DFT results

Ta2S5 (C2/m, No. 12)
functional: PBE
ΔE_f: -0.7 eV per atom

GeTiO4 (P321, No. 150)
functional: LAK
remark: doubtful: it includes the strain energy of another functional's geometry
ΔE_f: -2.5 eV per atom

NbHf4N5 (R-3m, No. 166)
functional: r²SCAN
ΔE_f: -1.8 eV per atom

Pt3ZrSi3Ge (Pm, No. 6)
functional: r²SCAN
remark: doubtful: it includes the strain energy of another functional's geometry
ΔE_f: -0.5 eV per atom

PdVCa (Pbcm, No. 57)
functional: PBE
ΔE_f: -0.1 eV per atom

Bi4P (I4/mmm, No. 139)
functional: r²SCAN
remark: doubtful: it includes the strain energy of another functional's geometry
ΔE_f: 0.4 eV per atom

PdGe (P63/mmc), started as wurtzite
functional: PBE
ΔE_f: -0.1 eV per atom

Cu4Fe (R-3m, No. 166)
functional: optB88-vdW
remark: doubtful: it includes the strain energy of another functional's geometry
ΔE_f: 0.1 eV per atom

CoBaP (P213, No. 198)
functional: PBE
ΔE_f: -0.7 eV per atom

GaTlSeTe (Cm, No. 8)
functional: PET-OMat-S (machine-learned potential)
ΔE_f: -0.3 eV per atom

SnTiW2S8 (P-6m2, No. 187)
functional: MACE-MPA-0 (machine-learned potential)
remark: doubtful: it includes the strain energy of another functional's geometry
ΔE_f: -0.6 eV per atom

Ga2YN3 (P3m1, No. 156)
functional: PBE
ΔE_f: -0.6 eV per atom

LaIrGe3 (I4mm)
functional: PBEsol
ΔE_f: -0.7 eV per atom

PtPdGeSi (P21/m)
functional: AM05
ΔE_f: -0.6 eV per atom

InCu (P3m1, No. 156)
functional: PBEsol
ΔE_f: 0.2 eV per atom

FeCuSeTe (Pmm2, No. 25)
functional: LDA
remark: doubtful: it includes the strain energy of another functional's geometry
ΔE_f: 0.0 eV per atom

Zr2Hf5C7 (C2/m, No. 12)
functional: PET-OMAD-S (machine-learned potential)
ΔE_f: -1.0 eV per atom

NbBa2BiO6 (P4/mmm, No. 123)
functional: MS2
remark: doubtful: it includes the strain energy of another functional's geometry
ΔE_f: -2.5 eV per atom

Hf2Cd (I4/mmm)
functional: PBE
ΔE_f: -0.1 eV per atom

WNb3O8 (Cmmm, No. 65)
functional: PBEsol
ΔE_f: -2.4 eV per atom

Pb2OF5 (C2/m, No. 12)
functional: LDA
ΔE_f: -2.0 eV per atom

Zr3CN2 (C2/m), C2/m order with 56% unlike pairs
functional: rSCAN
remark: doubtful: it includes the strain energy of another functional's geometry
ΔE_f: -1.7 eV per atom

Ga2InLuO6 (R3, No. 146)
functional: PBEsol
ΔE_f: -2.3 eV per atom

ZnAg2SiSe4 (P-3m1, No. 164)
functional: MACE-MPA-0 (machine-learned potential)
remark: doubtful: it includes the strain energy of another functional's geometry
ΔE_f: -0.1 eV per atom

K5Sr2Bi3 (I4/mmm)
functional: LDA
ΔE_f: -0.7 eV per atom

GaNi2BaSi (I4mm, No. 107)
functional: PET-OMat-S (machine-learned potential)
ΔE_f: -0.4 eV per atom

Sn3GeSi2 (P3m1, No. 156)
functional: PBEsol
ΔE_f: 0.1 eV per atom

V7CrAs2P4 (Cmcm)
functional: PBE
ΔE_f: -0.7 eV per atom

Al2Co3Mn3N2 (Pmmm, No. 47)
functional: PBE
remark: doubtful: it includes the strain energy of another functional's geometry
ΔE_f: -0.3 eV per atom

MnCdTe2 (Cm, No. 8)
functional: PBE
ΔE_f: -0.5 eV per atom

AlB2-type TiB2 (P6/mmm)
functional: r²SCAN
ΔE_f: -1.1 eV per atom
measured: formation enthalpy -324.1 kJ/mol, or -1.12 eV/atom (hexagonal)

LuY3O6 (R3, No. 146)
functional: WC
remark: doubtful: it includes the strain energy of another functional's geometry
ΔE_f: -3.6 eV per atom